Calculated properties

| Compound | Space group | Theory | Computed minimum direct energy gap [eV] | Computed E_gap with SO coupling [eV] |
|---|---|---|---|---|
| barium hexatitanate | P-1 | HSE06 | 4.34 | 4.31 |